dangling bond of Si3≡Si• type near the Si(001)/HfO<sub>2</sub> interface, 0.6 Å into the Si from interface 1, the upper (001) face of Si against HfO2, total charge -1, reaction: Si-H + H in a bond of the channel → bare Si + H2; DFT (r2SCAN) (remark: one path at one site in one model; the products have a lower arrangement; the same calculation in HSE06 missed its lab check); energy of the transition state relative to the final state: 0.67 eV; ΔE = E<sub>final</sub> − E<sub>initial</sub>: 0.12 eV